First-principles data

According to HSE06@PBE, a sheet of In3AlGa2Se6 (remark: doubtful) has an electron affinity of 3.8 eV.

According to PBE, ordered Sc0.5In0.5N (010) (Pmmn, no. 59) (9.0-Å-thick slab) has an electron affinity of 2.5 eV.

At the r2SCAN level, a (11-20) film of Cs2O (~8 Å thick, outermost Cs replaced by Rb) shows an electron affinity of 1.1 eV.

At the HSE06@PBE level, a sheet of ordered Sn0.5Ge0.5S0.75Te0.25 (Pm, no. 6) (1 ML) (remark: doubtful) shows an electron affinity of 4.0 eV.

At the AM05 level, the (11-20) surface of HgTiN2 (P3m1) (6.9 Å film) shows an electron affinity of 2.5 eV.

According to PBEsol, PtPdTe4 (001) (P2_1/c, no. 14) (6.6-Å-thick slab) has an electron affinity of 4.6 eV.

At the HSE06 level, a neutral Te vacancy (next to 3 Ge and 3 Sc) in a sheet of GeBiScTe4 (28-atom cell) (remark: doubtful) shows an electron affinity of 4.6 eV.

Experimentally, BN (cubic, F-43m) has an electron affinity of -0.3 eV. At the r2SCAN level, a sheet of r-BN (R3m) (3 layers) (remark: doubtful) shows an electron affinity of 1.0 eV.

In experiments on SnSe2 (P-3m1), the electron affinity is 5.18 eV (n-type). At the LDA level, a sheet of 1T-SnSe2 (P-3m1, no. 164) (3L) shows an electron affinity of 5.6 eV.

According to PBE, CuGaPCl (11-20) (R3m, no. 160) (7.7-Å-thick slab) has an electron affinity of 3.6 eV.

According to HSE06@PBE, HfSiO4 (100) (I-4m2, no. 119) (7.5-Å-thick slab) has an electron affinity of 2.4 eV.

According to PBE+D3(BJ), a sheet of ordered GaTe0.5Se0.5 (P6_3mc, no. 186) (1 ML) (remark: doubtful) has an electron affinity of 4.2 eV.

At the rev-vdW-DF2 level, a sheet of WSTe (P-3m1) (2 layers) shows an electron affinity of 4.9 eV.

According to PBEsol, ZnSiN2 (11-20) (R3m, no. 160) (4.6-Å-thick slab) has an electron affinity of 4.6 eV.

Experiment gives SnS2 (P-3m1) an electron affinity of 4.16 eV (single crystal, 300 K, slight surface contamination, possible band bending, XPS and IPES). According to PBE, SnS2 (110) (I-42d, no. 122) (8.7-Å-thick slab) has an electron affinity of 5.0 eV.

According to LAK, α-cristobalite GeO2 (001) (P4_12_12, no. 92) (9.0-Å-thick slab) has an electron affinity of 5.9 eV.